Computed values

According to PBE+D3(BJ), a 2D slab of BiSb3Te6 [Cm] (N = 3 layers) has an energy of cleavage of 0.5 J m-2.